crystal; space group; system; functional; result
In2GaAlO6; R3; +1% biaxial strain in the (11-20) plane; MACE-MPA-0 (machine-learned potential); "ΔE vs. the undeformed cell 1.974 meV per atom; average in-plane stress (σ_xx + σ_yy)/2 (tensile > 0) 2.792 GPa"
ScIn3O6; R3; -1.5% biaxial strain in the (0001) plane; WC; "ΔE vs. the undeformed cell 5.586 meV per atom; average in-plane stress (σ_xx + σ_yy)/2 (tensile > 0) -4.768 GPa"
Ruddlesden–Popper Nb2SrLi2O7; I4/mmm, tetragonal; +2% biaxial strain in the (001) plane, other dimensions held; DFT-PBEsol; "ΔE vs. the undeformed cell 11.57 meV per atom; average in-plane stress (σ_xx + σ_yy)/2 (tensile > 0) 7.722 GPa"
ordered Ge0.5Si0.5O2; Cmmm, orthorhombic; +1.6% biaxial strain in the (001) plane; PET-OMAD-S (machine-learned potential); "ΔE vs. the undeformed cell 5.651 meV per atom; average in-plane stress (σ_xx + σ_yy)/2 (tensile > 0) 6.286 GPa"
NbYN2S; P-6m2, hexagonal; -0.5% uniaxial strain along [0001]; MACE-MPA-0 (machine-learned potential); "ΔE vs. the undeformed cell 0.190 meV per atom; σ (uniaxial, tension positive) -0.797 GPa"
LiF; Fm-3m; +0.8% uniaxial strain along [001]; DFT (LDA); "ΔE vs. the undeformed cell 0.060 meV per atom; σ (uniaxial, tension positive) 1.068 GPa"
ScBN2; Cm, monoclinic; +0.8% biaxial strain in the (100) plane; DFT-PBEsol; "ΔE vs. the undeformed cell 1.538 meV per atom; average in-plane stress (σ_xx + σ_yy)/2 (tensile > 0) 3.309 GPa"
zirconium(IV) oxide; P42/nmc, tetragonal; -0.75% uniaxial strain along [110]; PET-MAD-S 1.6 (machine-learned potential); "ΔE vs. the undeformed cell 0.798 meV per atom; σ (uniaxial, tension positive) -3.060 GPa"
Hg4ZnSe5; R3m; +2% uniaxial strain along [0001], other dimensions held; DFT-PBEsol; "ΔE vs. the undeformed cell 2.931 meV per atom; σ (uniaxial, tension positive) 1.739 GPa"
MgZnO2; R-3m; -4.5% biaxial strain in the (0001) plane; PBEsol+U; "ΔE vs. the undeformed cell 48.02 meV per atom; average in-plane stress (σ_xx + σ_yy)/2 (tensile > 0) -19.16 GPa"
disilver carbonate; P21/m, monoclinic; +3% biaxial strain in the (100) plane; PET-OMAD-S+D3(BJ) (machine-learned potential); "ΔE vs. the undeformed cell 9.474 meV per atom; average in-plane stress (σ_xx + σ_yy)/2 (tensile > 0) 4.116 GPa"
ScHS2; Cmc21, orthorhombic; +1.5% biaxial strain in the (010) plane; PET-OMat-S+D3(BJ) (machine-learned potential); "ΔE vs. the undeformed cell 2.762 meV per atom; average in-plane stress (σ_xx + σ_yy)/2 (tensile > 0) 1.575 GPa"